{"compound": "triclinic MgCrO₄·5H₂O", "space_group": "P-1", "method": "r²SCAN and r²SCAN+rVV10", "highest polar longitudinal optical phonon frequency [cm^-1]": 3672}
{"compound": "tetragonal Ag₂AlSbTe₄", "space_group": "I-4", "method": "r²SCAN and r²SCAN+rVV10", "highest polar longitudinal optical phonon frequency [cm^-1]": 300}
{"compound": "tetragonal Mg₁₄CoFeO₁₆", "space_group": "P4/mmm", "method": "r²SCAN+U and HSE06", "highest polar longitudinal optical phonon frequency [cm^-1]": 704}
{"compound": "orthorhombic RbCoF₃", "space_group": "Cmcm", "method": "r²SCAN+U and HSE06", "highest polar longitudinal optical phonon frequency [cm^-1]": 501}
{"compound": "CeHf3O8", "space_group": "P1", "method": "r2SCAN", "highest polar longitudinal optical phonon frequency [cm^-1]": 751}
{"compound": "Sr3Fe2O5", "space_group": "Immm", "method": "r²SCAN+U and HSE06", "highest polar longitudinal optical phonon frequency [cm^-1]": 651}
{"compound": "monoclinic MgSc₂F₈", "space_group": "C2/m", "method": "r2SCAN", "highest polar longitudinal optical phonon frequency [cm^-1]": 736}
{"compound": "langasite-type Ba₃Ga₃TaSi₂O₁₄", "method": "r2SCAN", "highest polar longitudinal optical phonon frequency [cm^-1]": 1028}
{"compound": "tetragonal Sr₂SeO₅", "space_group": "I4mm", "method": "r2SCAN", "highest polar longitudinal optical phonon frequency [cm^-1]": 881}
{"compound": "orthorhombic Gd(SO₄)F", "space_group": "Pnma", "method": "r²SCAN and HSE06", "highest polar longitudinal optical phonon frequency [cm^-1]": 1283}
{"compound": "tetragonal Cu₂BeSiSe₄", "space_group": "I-42m", "method": "r2SCAN", "highest polar longitudinal optical phonon frequency [cm^-1]": 522}
{"compound": "rhombohedral Ba₄Nb₂TeO₁₂", "space_group": "R3m", "method": "r2SCAN", "highest polar longitudinal optical phonon frequency [cm^-1]": 863}
{"compound": "rhombohedral Ca₄RhO₆", "space_group": "R-3c", "method": "PBEsol+U", "highest polar longitudinal optical phonon frequency [cm^-1]": 598}
{"compound": "triclinic MnAl₂SeS₃", "space_group": "P1", "method": "r²SCAN and HSE06", "highest polar longitudinal optical phonon frequency [cm^-1]": 493}
{"compound": "monoclinic MgVSi₂O₆", "space_group": "C2/c", "method": "r²SCAN+U and HSE06", "highest polar longitudinal optical phonon frequency [cm^-1]": 1149}
{"compound": "Sr2CrSbO6", "space_group": "C2/m", "method": "r²SCAN+U and HSE06", "highest polar longitudinal optical phonon frequency [cm^-1]": 783}
{"compound": "orthorhombic BaZnS₂", "space_group": "Pnma", "method": "r²SCAN and r²SCAN+rVV10", "highest polar longitudinal optical phonon frequency [cm^-1]": 370}
{"compound": "monoclinic Ag(BF₄)₂", "space_group": "C2/m", "method": "r²SCAN+rVV10 and HSE06", "highest polar longitudinal optical phonon frequency [cm^-1]": 1272}
{"compound": "monoclinic Sr₄O₃F₂", "space_group": "C2/m", "method": "r2SCAN", "highest polar longitudinal optical phonon frequency [cm^-1]": 471}
{"compound": "tetragonal Ba₃SrF₈", "space_group": "I4/mmm", "method": "r2SCAN", "highest polar longitudinal optical phonon frequency [cm^-1]": 351}
{"compound": "rhombohedral CdAlSbS", "space_group": "R3m", "method": "r²SCAN and r²SCAN+rVV10", "highest polar longitudinal optical phonon frequency [cm^-1]": 447}
{"compound": "monoclinic YAgSeS", "space_group": "P2₁", "method": "r2SCAN", "highest polar longitudinal optical phonon frequency [cm^-1]": 312}
{"compound": "monoclinic Bi₂AsS₂", "space_group": "C2/m", "method": "r²SCAN and r²SCAN+rVV10", "highest polar longitudinal optical phonon frequency [cm^-1]": 302}
{"compound": "rhombohedral Ba₂Zr₇O₁₆", "space_group": "R-3", "method": "r2SCAN", "highest polar longitudinal optical phonon frequency [cm^-1]": 713}
{"compound": "Ba4PdTaO8", "space_group": "Cmmm", "method": "r²SCAN and HSE06", "highest polar longitudinal optical phonon frequency [cm^-1]": 661}
{"compound": "La2WO6", "space_group": "Pmn21", "method": "r2SCAN", "highest polar longitudinal optical phonon frequency [cm^-1]": 913}
{"compound": "monoclinic Y₂Ge₂O₇", "space_group": "C2/m", "method": "r2SCAN", "highest polar longitudinal optical phonon frequency [cm^-1]": 1006}
{"compound": "huangite CaAl₆(SO₄)₄(OH)₁₂", "method": "r²SCAN and r²SCAN+rVV10", "highest polar longitudinal optical phonon frequency [cm^-1]": 3668}
{"compound": "orthorhombic Rb₂LiVO₄", "space_group": "Cmc2₁", "method": "r2SCAN", "highest polar longitudinal optical phonon frequency [cm^-1]": 907}
{"compound": "monoclinic Pb₂Cu(BO₃)₂", "space_group": "P2₁/c", "method": "r²SCAN and HSE06", "highest polar longitudinal optical phonon frequency [cm^-1]": 1354}
{"compound": "AgMgRuF6", "space_group": "P-31c", "method": "r²SCAN and HSE06", "highest polar longitudinal optical phonon frequency [cm^-1]": 574}
{"compound": "hexagonal LaMgAl₁₁O₁₉", "space_group": "P6₃mc", "method": "r2SCAN", "highest polar longitudinal optical phonon frequency [cm^-1]": 887}